Simulation summary

Zn2SSe in #6, neutral V_S center (site 2 of 4), 32-atom cell, from the pure elements / HSE06 / defect formation energy: 3.91 eV